First-principles data

Formula	Symmetry	Functional	Result
tetragonal ordered YPt2Ge0.5Si1.5	P-4m2	r²SCAN	nearest-neighbour bond length d(Pt–Si) 2.37 Å; nearest-neighbour bond length d(Pt–Ge) 2.46 Å; nearest-neighbour bond length d(Y–Pt) 3.20 Å
orthorhombic intermetallic Hf4RhCu3	Pmmm	r²SCAN	nearest-neighbour bond length d(Hf–Cu) 2.76 Å; nearest-neighbour bond length d(Hf–Rh) 2.80 Å